DFT results

DFT-HSE06 predicts that Al on Si's site next to a vacancy of O in ZrSiO4 in I41/amd (charge +2, spin 1/2, about C1 symmetry, nucleus: Si with 4 O at 1.61 to 1.68 Å, 3.31 Å from the atom with the most spin) has a site spin magnetisation (Voronoi-cell integration) of 0.000 electrons.

DD-PBE0 on HSE06 geometries gives the Y$_\text{Hf}$-Y$_\text{Hf}$ complex in orthorhombic HfO$_2$ in No. 29 (charge -1, spin 1/2, about C1 symmetry, nucleus: Y with 7 O at 2.19 to 2.33 Å, part of the defect, 3.86 Å from the atom with the most spin) (remark: this charge is never the stable one; the electron may be partly the host's own) a site spin magnetisation (Voronoi-cell integration) of -0.001 electrons.

r2SCAN on HSE06 geometries predicts that the Ti$_\text{Hf}$-P$_\text{Si}$ complex in hafnon (HfSiO$_4$) (charge 0, spin 1/2, about C2v symmetry, nucleus: P with 4 O at 1.52 to 1.56 Å, part of the defect, 3.22 Å from the atom with the most spin) has a site spin magnetisation (Voronoi-cell integration) of 0.002 electrons.

DD-PBE0 on HSE06 geometries gives the H$_\text{i}$-W$_\text{Hf}$ complex in ordered Hf$_{0.5}$Zr$_{0.5}$O$_2$ in No. 7 (polar orthorhombic phase, Hf and Zr in alternate (001) planes, charge -1, spin 1, about C1 symmetry, nucleus: Zr with 7 O at 2.04 to 2.26 Å, 3.41 Å from the atom with the most spin) a site spin magnetisation (Voronoi-cell integration) of 0.006 electrons.

DFT-HSE06 gives Ta on Si's site in 4H-SiC in P63mc (4H polytype, charge 0, spin 1/2, on the quasi-cubic site of Si, about C1 symmetry, nucleus: Ta with 5 C at 2.02 to 2.92 Å, part of the defect and with the most spin) (remark: not fully relaxed) a site spin magnetisation (Voronoi-cell integration) of 0.605 electrons, a s contribution to the site's PAW-sphere spin magnetisation of 0.113 electrons, an integrated p spin density inside the atomic PAW sphere of -0.001 electrons and an atomic d spin population ρ$_d$ (PAW sphere) of 0.558 electrons.

r2SCAN on HSE06 geometries predicts that the Vac$_\text{O}$-F$_\text{O}$ complex in hexagonal La$_2$O$_3$ (charge -1, spin 1, on the O site with 6 La at a mean 2.73 Å and the O site with 4 La at a mean 2.39 Å, about Cs symmetry, nucleus: F with 6 La at 2.67 to 2.95 Å and 3 O at 2.96 to 3.06 Å, part of the defect, 4.91 Å from the atom with the most spin) has a site spin magnetisation (Voronoi-cell integration) of 0.034 electrons.

PBEsol on HSE06 geometries predicts that the H$_\text{i}$-Nb$_\text{Zr}$ complex in baddeleyite (ZrO$_2$) (charge -1, spin 1/2, about C1 symmetry, nucleus: Zr with 7 O at 2.07 to 2.27 Å, 3.53 Å from the atom with the most spin) has a site spin magnetisation (Voronoi-cell integration) of 0.012 electrons.

DFT-HSE06 predicts that Be on Ga's site next to a vacancy of As in zinc-blende GaAs in F-43m (charge -1, spin 1/2, about Cs symmetry, nucleus: Ga with 3 As at 2.49 Å, with the most spin) (remark: this charge is never the stable one) has a site spin magnetisation (Voronoi-cell integration) of 0.408 electrons, a s contribution to the site's PAW-sphere spin magnetisation of 0.139 electrons, an integrated p spin density inside the atomic PAW sphere of 0.172 electrons and an atomic d spin population ρ$_d$ (PAW sphere) of -0.002 electrons.

DFT-HSE06 gives the Ni$_\text{i}$-In$_\text{Si}$ complex in diamond cubic Si in No. 227 (charge 0, spin 1/2, about Cs symmetry, nucleus: Si with 1 Ni at 2.27 Å and 4 Si at 2.34 to 2.45 Å, 2.27 Å from the atom with the most spin) a site spin magnetisation (Voronoi-cell integration) of 0.065 electrons, a s contribution to the site's PAW-sphere spin magnetisation of 0.002 electrons, an integrated p spin density inside the atomic PAW sphere of 0.030 electrons and an atomic d spin population ρ$_d$ (PAW sphere) of -0.002 electrons.

PBEsol on HSE06 geometries predicts that the Zn$_\text{Ga}$-Li$_\text{Zn}$ complex in monoclinic ZnGaInO$_4$ in No. 10 (Ga and Zn ordered in rows, charge +1, spin 3/2, about C1 symmetry, nucleus: Ga with 5 O at 1.87 to 2.14 Å, 1.91 Å from the atom with the most spin) has a site spin magnetisation (Voronoi-cell integration) of -0.007 electrons.

DFT-HSE06 gives Ir$_\text{Sn}$ in rutile SnO$_2$ in No. 136 (charge +2, spin 1/2, about D2h symmetry, nucleus: Ir with 6 O at 1.87 to 1.95 Å, part of the defect and with the most spin) a site spin magnetisation (Voronoi-cell integration) of 0.569 electrons, a s contribution to the site's PAW-sphere spin magnetisation of 0.029 electrons, an integrated p spin density inside the atomic PAW sphere of 0.004 electrons and an atomic d spin population ρ$_d$ (PAW sphere) of 0.584 electrons.

r2SCAN on HSE06 geometries predicts that the Vac$_\text{C}$-Sn$_\text{C}$ complex in diamond (C) (charge 0, spin 1, about D3d symmetry, nucleus: C with 3 C at 1.51 Å and 1 Sn at 2.09 Å, with the most spin, mean of 6 alike) has a site spin magnetisation (Voronoi-cell integration) of 0.235 electrons.

PBEsol on HSE06 geometries predicts that the Vac$_\text{N}$-Sc$_\text{Ga}$ complex in α-GaN (charge +2, spin 1/2, about Cs symmetry, nucleus: Sc with 3 N at 2.02 to 2.05 Å, part of the defect and with the most spin) has a site spin magnetisation (Voronoi-cell integration) of 0.184 electrons.

DFT-HSE06 gives Cr$_\text{Al}$ in w-AlN (charge 0, spin 3/2, about Cs symmetry, nucleus: Cr with 4 N at 1.95 to 1.98 Å, part of the defect and with the most spin) a site spin magnetisation (Voronoi-cell integration) of 2.802 electrons, a s contribution to the site's PAW-sphere spin magnetisation of 0.026 electrons, an integrated p spin density inside the atomic PAW sphere of 0.036 electrons and an atomic d spin population ρ$_d$ (PAW sphere) of 2.705 electrons.

r2SCAN on HSE06 geometries gives Sb$_\text{Y}$ in cubic Y$_2$O$_3$ in No. 206 (charge +1, spin 1/2, on the Y site with 6 O at a mean 2.28 Å, about C3 symmetry, nucleus: Y with 6 O at 2.23 to 2.40 Å, 3.52 Å from the atom with the most spin, mean of 3 alike) (remark: this charge is never the stable one) a site spin magnetisation (Voronoi-cell integration) of 0.006 electrons.

r2SCAN on HSE06 geometries gives the S$_\text{O}$-Ga$_\text{Si}$ complex in α-quartz SiO$_2$ in No. 154 (charge 0, spin 1/2, about C1 symmetry, nucleus: Si with 3 O at 1.59 to 1.60 Å and 1 S at 2.12 Å, 2.12 Å from the atom with the most spin) a site spin magnetisation (Voronoi-cell integration) of 0.002 electrons.

r2SCAN on HSE06 geometries predicts that Rh$_\text{Mg}$ in B1 MgO (charge -1, spin 1, about Oh symmetry, nucleus: Rh with 6 O at 2.28 Å, part of the defect and with the most spin) has a site spin magnetisation (Voronoi-cell integration) of 1.616 electrons.

DD-PBE0 on HSE06 geometries predicts that the Vac$_\text{Ge}$-Sb$_\text{Ge}$ complex in diamond-cubic Ge in No. 227 (at the measured lattice, charge -2, spin 1/2, about Cs symmetry, nucleus: Ge with 4 Ge at 2.46 to 2.52 Å, 4.46 Å from the atom with the most spin, mean of 2 alike) (remark: probably depends on the cell's size) has a site spin magnetisation (Voronoi-cell integration) of 0.012 electrons.

DD-PBE0 on HSE06 geometries predicts that the O$_\text{i}$-P$_\text{Ge}$ complex in zinc-blende Si$_{0.5}$Ge$_{0.5}$ (an ordered alloy, charge 0, spin 1/2, about Cs symmetry, nucleus: Si with 4 Ge at 2.40 to 2.41 Å, 5.94 Å from the atom with the most spin, mean of 2 alike) (remark: this charge is never the stable one; probably depends on the cell's size; sensitive to the k-mesh) has a site spin magnetisation (Voronoi-cell integration) of 0.015 electrons.

DD-PBE0 on HSE06 geometries predicts that the H$_\text{i}$-Ca$_\text{Al}$ complex in corundum (Al$_2$O$_3$) (charge +2, spin 1, about C1 symmetry, nucleus: Al with 6 O at 1.80 to 2.12 Å, 5.85 Å from the atom with the most spin) has a site spin magnetisation (Voronoi-cell integration) of -0.008 electrons.